compound	symmetry	case	functional	total magnetic moment per atom [μB per atom]
HfTa2Fe	P4/mmm, no. 123	-	r²SCAN	0.2
Y4V3SnO14	R-3m, no. 166	-	r²SCAN	0.1
CaFeOS	Cmc2_1, no. 36	at 4 GPa	PBE0	0.0
V6GaSi	Pm-3	-1.5% biaxial strain in the (001) plane	GGA-PBE	0.0